shorted FeCAP made of (001)-oriented Pca21 Hf0.5Zr0.5O2 and (111)-oriented, nitrogen-terminated TiN electrodes, 8 cation planes thick, ordered alloy, rock-salt TiN strained to fit the film, abrupt single-domain model, polarization counted from cubic fluorite, with 1/2 O added and 1/2 H added for each outermost cation at its top interface, polarized away from the top interface by r²SCAN+rVV10 (remark: not checked against measurements; an electrode reconstructed; an electrode reconstructed in the reference capacitor; includes any change in the interface's reconstruction) → hydroxylation energy of the stoichiometric interface relative to O2 and H2 at 0 K, uncorrected -4.04 eV per OH added
ferroelectric o-phase (Pca21) ZrO2 (111) layer between two grounded Ru (0001) contacts, 6 cation planes thick, hcp Ru strained to fit the film, abrupt single-domain model, polarization counted from cubic fluorite, with 1/2 O added and 1/2 H added for each outermost cation at its top interface, polarized toward the top interface by RPBE on r²SCAN+rVV10 geometries (remark: not checked against measurements; includes any change in the interface's reconstruction) → hydroxylation energy of the stoichiometric interface relative to O2 and H2 at 0 K, uncorrected -2.47 eV per OH added